| Crystal | Symmetry | Functional | Remark | ΔHf [eV per atom] |
|---|---|---|---|---|
| Mg-Zr-Pd compound Mg3ZrPd4 | P4/mmm | HSE | - | -0.82 |
| InGa2Al3Sb6 | Pmm2 | MS-PBEl | - | -0.15 |
| Au5Si | P-62m | GGA-PBEsol | - | 0.05 |
| Be3MgS2Se2 | R3m | SevenNet-l3i5 (machine-learned potential) | - | -0.94 |
| Ag-In-Sn compound AgInSn | I4mm | r²SCAN | - | 0.10 |
| nickel copper germanide Ni3Cu2Ge | Cmmm | GGA-PBEsol | - | -0.17 |
| Hf-Sn compound Hf2Sn | P63/mmc | HSE | - | -0.33 |
| Ir-Au-Cu compound IrAuCu2 | R3m | AM05 | doubtful: it includes the strain energy of another functional's geometry | 0.15 |
| MgYCuZn | F-43m | RPA@r2SCAN | - | -0.27 |
| Hf-Ti-Fe compound HfTi2Fe | Immm | RPA@r2SCAN | - | -0.13 |
| Heusler TiPd2Sn | Fm-3m | WC | - | -0.64 |
| Al3B2As4Sb | R3m | MACE-MPA-0 (machine-learned potential) | - | 0.03 |
| titanium zinc indium nitride Ti4ZnInN2 | P-6m2 | TM | - | -1.13 |
| Mg-Co-Al compound Mg2CoAl3 | P63/mmc | HSE | doubtful: it includes the strain energy of another functional's geometry | -0.09 |
| Ba2ZnO2Br2 | C2/m | LDA | - | -2.66 |
| Mg2CdHgZnS5 | Cm | r²SCAN | - | -1.07 |